First-principles data

[r2SCAN] trigonal NaK3Se2O8, +3% uniaxial strain along [1-100], other dimensions held: ΔE vs. the undeformed cell = 2.547 meV/atom, σ_uniaxial (tensile > 0) = 1.650 GPa
[MEAM (force field)] Ni3Fe2Mn (space group P2/m), -1.5% biaxial strain in the (001) plane: ΔE vs. the undeformed cell = 5.340 meV/atom, ⟨σ_∥⟩ (tension positive) = -5.104 GPa
[MACE-MPA-0+D3(BJ) (machine-learned potential)] cobalt antimony sulfide (space group P213), -2.4% biaxial strain in the (001) plane, other dimensions held: ΔE vs. the undeformed cell = 22.41 meV/atom, ⟨σ_∥⟩ (tension positive) = -9.827 GPa
[PET-OMAD-S (machine-learned potential)] h-Al2Ti, -2.4% biaxial strain in the (001) plane: ΔE vs. the undeformed cell = 11.43 meV/atom, ⟨σ_∥⟩ (tension positive) = -5.185 GPa